compound	system	functional	remark	minimum bond distance r_min(O–Al) [Å]	maximum O–Al bond length [Å]	O–Ga bond length to the adsorbate [Å]
bare a-Al₂O₃	surface O atom (bonded to 2 Al, and to Ga of the adsorbate; 0.2 Å below the adsorbate-free surface's top heavy atom) beside reacted GaMe3 (split into C2H6Ga (on O) and CH3 (on Al)), adsorption density 0.90 nm⁻²	r2SCAN+rVV10	one small patch, and a learned potential made the glass; other products may be lower	1.79	1.83	1.92